Crystal  Symmetry  Case  Functional  Remark  Result
monoclinic GaAl7N8  Cm  substitutional Ge on the Ga site (Ge_Ga), chemically ordered alloy, elemental reservoirs (Δμi = 0 for all species)  rev-vdW-DF2 with HSE06 band edges  not checked against measurements  formation energy for EF in the middle of the band gap 0.91 eV; preferred defect charge q with the electron chemical potential at mid-gap 1 e
orthorhombic tritantalum pentanitride (Ta3N5)  Cmcm  C interstitial (C_i), chemical potentials referenced to the elemental phases  rev-vdW-DF2 with HSE06 band edges  a lower state may be missing; not checked against measurements  formation energy for EF in the middle of the band gap 1.02 eV; preferred defect charge q with the electron chemical potential at mid-gap 4 e
B-tantalum(V) oxide  C2/c  substitutional Pb on the Ta site (Pb_Ta), chemical potentials referenced to the elemental phases  rev-vdW-DF2 with HSE06 band edges  not checked against measurements  formation energy for EF in the middle of the band gap 8.08 eV; preferred defect charge q with the electron chemical potential at mid-gap -1 e
tetragonal GeSi3  P-4m2  Ru interstitial (Ru_i), chemically ordered alloy, elemental reservoirs (Δμi = 0 for all species)  HSE06 hybrid DFT  a lower state may be missing; a hybrid suits this metal reservoir poorly; not checked against measurements  formation energy for EF in the middle of the band gap 1.51 eV; preferred defect charge q with the electron chemical potential at mid-gap 0.00 e; charge-state +1 formation energy (EF at the VB maximum) 1.37 eV; charge-state 0 formation energy (EF at the VB maximum) 1.51 eV
gallium mononitride (GaN)  -  substitutional Cu on the Ga site (Cu_Ga), chemical potentials referenced to the elemental phases  rev-vdW-DF2 with HSE06 band edges  not checked against measurements  formation energy for EF in the middle of the band gap 4.06 eV; preferred defect charge q with the electron chemical potential at mid-gap -1 e
3C-carborundum  -  substitutional As on the Si site (As_Si), chemical potentials referenced to the elemental phases  r2SCAN with HSE06 band edges  not checked against measurements  formation energy for EF in the middle of the band gap 1.77 eV; preferred defect charge q with the electron chemical potential at mid-gap 1 e
β-trisilicon tetranitride  -  substitutional vanadium on the Si site, chemical potentials referenced to the elemental phases  r2SCAN with HSE06 band edges  not checked against measurements  formation energy for EF in the middle of the band gap 1.63 eV; preferred defect charge q with the electron chemical potential at mid-gap 0.00 e
HfZrO4  Cmmm  Fe on Hf's site, with the pure elements as reservoirs  r2SCAN with HSE06 band edges  not checked against measurements  formation energy for EF in the middle of the band gap 6.91 eV; preferred defect charge q with the electron chemical potential at mid-gap -1 e
β-Ga2O3  C2/m  interstitial H, with the pure elements as reservoirs  r2SCAN with HSE06 band edges  a lower state may be missing; not checked against measurements  formation energy for EF in the middle of the band gap -0.83 eV; preferred defect charge q with the electron chemical potential at mid-gap 1 e
m-zirconium oxide  -  substitutional La on the Zr site (La_Zr), chemical potentials referenced to the elemental phases  HSE06 hybrid DFT  a hybrid suits this metal reservoir poorly; not checked against measurements  formation energy for EF in the middle of the band gap 2.15 eV; preferred defect charge q with the electron chemical potential at mid-gap -1 e; charge-state +1 formation energy (EF at the VB maximum) 2.86 eV; charge-state -1 formation energy (EF at the VB maximum) 4.79 eV
rutile titanium(IV) oxide  P4_2/mnm  Ru interstitial (Ru_i), chemical potentials referenced to the elemental phases  rev-vdW-DF2 with HSE06 band edges  a lower state may be missing; not checked against measurements  formation energy for EF in the middle of the band gap 0.53 eV; preferred defect charge q with the electron chemical potential at mid-gap 2 e
cubic In3AlAs4  P-43m  F interstitial (F_i), chemically ordered alloy, elemental reservoirs (Δμi = 0 for all species)  HSE06 hybrid DFT  a lower state may be missing; not checked against measurements  formation energy for EF in the middle of the band gap -2.59 eV; preferred defect charge q with the electron chemical potential at mid-gap -1 e; charge-state +1 formation energy (EF at the VB maximum) -2.51 eV; charge-state -1 formation energy (EF at the VB maximum) -2.07 eV